Formula	Symmetry	Functional	Result
Y2Ir3Al	R-3m	r²SCAN	number of 4d electrons per yttrium atom in filled states 2.1; occupied Y 4d band centre relative to E_F -2.77 eV; number of 5d electrons per iridium atom in filled states 8.1; occupied Ir 5d band centre relative to E_F -2.75 eV; number of 3p electrons per aluminum atom in filled states 2.2; occupied Al 3p band centre relative to E_F -3.69 eV
Cs3ScPu2Te6	C2/m	r2SCAN+rVV10	number of 5p electrons per cesium atom in filled states 6.0; DOS-weighted average of E − E_VBM over occupied Cs 5p states -9.10 eV; number of 3d electrons per scandium atom in filled states 1.6; DOS-weighted average of E − E_VBM over occupied Sc 3d states -2.04 eV; number of 6d electrons per plutonium atom in filled states 2.1; number of 5f electrons per plutonium atom in filled states 5.3
Fr2Hg3Sn2S8	P-1	r2SCAN+rVV10	number of 5d electrons per mercury atom in filled states 9.9; DOS-weighted average of E − E_VBM over occupied Hg 5d states -6.18 eV; number of 5s electrons per tin atom in filled states 1.2; DOS-weighted average of E − E_VBM over occupied Sn 5s states -8.06 eV; number of 5p electrons per tin atom in filled states 2.0; number of 3p electrons per sulfur atom in filled states 4.8
Y2In9Sn	P4/mmm	r²SCAN	number of 4d electrons per yttrium atom in filled states 2.3; occupied Y 4d band centre relative to E_F -2.23 eV; number of 5s electrons per indium atom in filled states 1.2; occupied In 5s band centre relative to E_F -5.14 eV; number of 5p electrons per indium atom in filled states 1.9; occupied In 5p band centre relative to E_F -3.33 eV
Zr3NiRhAuZn3	P-6	r²SCAN	number of 5d electrons per gold atom in filled states 9.6; occupied Au 5d band centre relative to E_F -5.40 eV; number of 3d electrons per zinc atom in filled states 9.9; occupied Zn 3d band centre relative to E_F -7.34 eV
ordered Sc3GeTe1.5S0.5	C2/m	r²SCAN	number of 5s electrons per tellurium atom in filled states 1.7; occupied Te 5s band centre relative to E_F -12.32 eV; number of 5p electrons per tellurium atom in filled states 4.7; occupied Te 5p band centre relative to E_F -3.92 eV; number of 3p electrons per sulfur atom in filled states 4.8; occupied S 3p band centre relative to E_F -5.34 eV
MgHf3Ir4	R-3m	r²SCAN	number of 5d electrons per hafnium atom in filled states 3.0; occupied Hf 5d band centre relative to E_F -3.90 eV; number of 5d electrons per iridium atom in filled states 8.0; occupied Ir 5d band centre relative to E_F -3.62 eV
MgFe3Rh4	Pmmm	r²SCAN	number of 3d electrons per iron atom in filled states 6.4; occupied Fe 3d band centre relative to E_F -4.07 eV; number of 4d electrons per rhodium atom in filled states 8.5; occupied Rh 4d band centre relative to E_F -2.97 eV
Ca2RuP4	Pbca	r²SCAN	number of 4d electrons per ruthenium atom in filled states 7.4; DOS-weighted average of E − E_VBM over occupied Ru 4d states -2.24 eV; number of 3p electrons per phosphorus atom in filled states 3.9; DOS-weighted average of E − E_VBM over occupied P 3p states -3.25 eV
hafnium tin carbide	R-3m	r²SCAN	number of 5d electrons per hafnium atom in filled states 3.0; number of 5s electrons per tin atom in filled states 1.4; occupied Sn 5s band centre relative to E_F -7.96 eV; number of 5p electrons per tin atom in filled states 2.8; occupied Sn 5p band centre relative to E_F -3.42 eV; number of 2p electrons per carbon atom in filled states 3.3
La2ZrIrP2O2	P-4m2	r²SCAN	number of 5d electrons per iridium atom in filled states 8.0; occupied Ir 5d band centre relative to E_F -2.98 eV; number of 3p electrons per phosphorus atom in filled states 3.7; occupied P 3p band centre relative to E_F -3.56 eV; number of 2p electrons per oxygen atom in filled states 4.7; occupied O 2p band centre relative to E_F -4.01 eV
Pd15Sn4Te	P4/mmm	r²SCAN	number of 4d electrons per palladium atom in filled states 9.4; occupied Pd 4d band centre relative to E_F -2.94 eV; number of 5s electrons per tin atom in filled states 1.4; occupied Sn 5s band centre relative to E_F -7.83 eV; number of 5p electrons per tin atom in filled states 2.4; occupied Sn 5p band centre relative to E_F -4.48 eV